DFT results

the Nb-W compound Nb5W3 (P4/mmm, no. 123) was studied in r²SCAN, where its 4d orbital population per Nb atom (occupied states) equals 4.2, its centroid of the occupied Nb 4d PDOS (E_F = 0) equals -1.92 eV, its 5d orbital population per W atom (occupied states) equals 4.9 and its centroid of the occupied W 5d PDOS (E_F = 0) equals -1.96 eV.

Within r²SCAN, the Mg-Au-Al compound Mg2Au6Al (P42/mnm, no. 136) is found to have a small-sphere absorption in water over the 400–700 nm range of 18 μm²/μm³ and a small-sphere absorption in water over the 700–1350 nm range of 1.9 μm²/μm³.